r²SCAN run on Sr3Y2Sb4 (Pnma) finished: cell volume per atom = 35.9 Å³/atom
r²SCAN+U+rVV10 run on BiCoMn2O6 (Pc) finished: magnetic moment per atom = 0.00 Bohr magnetons per atom
r²SCAN run on Co3Si5(110) surface (P-4n2) finished: γ_surf = 0.75 J/m^2
r²SCAN run on LuAu2CrS4 (C2/c) finished: ΔEf = -1.06 eV/atom